Simulation summary

rev-vdW-DF2 run on trigonal WMoSeTe3 [P3m1, #156], under 1 GPa pressure finished: theoretical direct band gap = 0.747 eV
GW (G0W0 from PBE) run on Hf3ZrO8 [P-4m2], -2.4% biaxial strain in the (001) plane finished: theoretical direct band gap = 6.114 eV